First-principles data

r2SCAN+rVV10 gives Li1 O3 P1 (Cc, #9) a theoretical band gap of 6.4 eV.
r²SCAN predicts that LiSmSe2 (R-3m) has an ion-clamped dielectric constant (r²SCAN) of 6.31.
PBEsol, Reuss's bound at 300 K predicts that AuCu3-type YTl3 (Pm-3m) has a Reuss-averaged bulk modulus at 300 K (PBEsol) of 52.2 GPa.
PBEsol predicts that HfPdGe (P-62m) has a 300 K nanowire resistivity for a square cross section 8 nm on a side of 152.2 μΩ·cm.
PBEsol predicts that La1 Rh1 (Pnma, #62) has a 300 K nanowire resistivity for a square cross section 8 nm on a side of 49.9 μΩ·cm.
r2SCAN+rVV10 predicts that S4 Tl4 Zr1 (P1̄, #2) has an enthalpy of formation of -0.9 eV per atom.
r²SCAN predicts that Al1 B4 Ti1 (P6/mmm, #191) has a flat-surface absorptance averaged over the solar spectrum of 47 %, a quasi-static Q_LSPR (−ε1/ε2) at 555 nm of 0.00, a reflectance (555 nm) of 47 %, a light transmittance τv of a layer of thickness 10 nm under daylight illumination of 27 %, a variation of reflectance R with polarisation at 555 nm of 5 points and an intermediate principal plasma energy normalized to the largest of 0.90.
r²SCAN predicts that Au3 Ca1 Ge1 (P4/nmm, #129) has a volume per atom of 21 Å³/atom.
r2SCAN's bands with HSE06+D3's correction to the gap (without spin-orbit coupling) gives ordered Sn₀.₅Ge₀.₅I₂ (P2₁, #4) (temperature: 300, doping: 20) a theoretical Eg of the input bands (negative values indicate overlap) of 1.59 eV.
r2SCAN+rVV10 predicts that As1 Ba3 La9 Se15 (R3, #146) has a lowest optical phonon frequency ω_opt(Γ) of 60 cm-1 and a highest phonon frequency at Γ with the non-analytical term correction of 201 cm-1.
Experimentally, MgF2 (P42/mnm) has a static permittivity of 5.5. HSE06 gives fluorite-type MgF₂ a static k value of 11.
r²SCAN predicts that Nb3 S2 Ta2 (I4/mmm, #139) has a transport spin polarisation Pt (negative for minority spin) of 0.0 %, a minimum directional plasma frequency of 2.45 eV, a maximum plasma frequency over all directions of 4.21 eV, a ρλ product of 18.4 10⁻¹⁶ Ω m², a lowest principal value of the ρλ tensor of 14.6 10⁻¹⁶ Ω m² and a (ρλ)_max (worst axis) of 39.3 10⁻¹⁶ Ω m².
r2SCAN+rVV10 with independent particles and HSE06's gap, at long wavelengths gives As2 Ge2 Mg1 S2 (P3̄m1, #164) (gap: HSE06, wavelength: 589, thickness: 500) a long-wavelength refractive index (IPA) of 2.90 and a long-wavelength birefringence in the independent-particle approximation of 0.152.
r²SCAN predicts that thenardite-type Cd₂SiO₄ has a m*_DOS,e of 0.32 m_0, a smallest principal value of the conduction-band effective mass tensor of 0.29 m_0, a largest principal value of the conduction-band effective mass tensor of 0.35 m_0, a CB to CB+1 separation ΔE at the CBM k-point of 3.69 eV, a density of states effective mass of holes mdh of 4.68 m_0 and a hole effective mass in the lightest direction of 2.86 m_0.
PET-OMAD, Reuss's bound at 300 K (on a structure that the potential relaxed and DFT didn't) predicts that ZrTa (P4/nmm) has a Reuss-averaged bulk modulus BR at 300 K (ML potential) of 104 GPa.
linear response in PBEsol gives Ge3 Y1 (Cmcm, #63) a dimensionless e-ph coupling constant of 0.56.